Calculated properties

We ran rSCAN on trigonal Al6PdLa2 (#164) and found that its average DOS within approximately ±0.2 eV of the Fermi level is 0.557 states/eV per atom.